Crystal; Symmetry; Case; Theory; Result
InAl2N3; Cc; at 600 K; r²SCAN; "cubic anharmonicity of the forces at classical thermal amplitudes as a percentage of the harmonic term 19; 100 × τ_4ph⁻¹/τ_total⁻¹ for heat-carrying modes 5; coherences' conductivity κC as a percentage of total lattice thermal conductivity 1"
Li3AlN2; Ia-3; at 300 K; r²SCAN; "median MFP of heat-carrying phonons 45 nm; median speed of heat-carrying phonons 6.2 km/s; κ-weighted median phonon relaxation time 6.4 ps"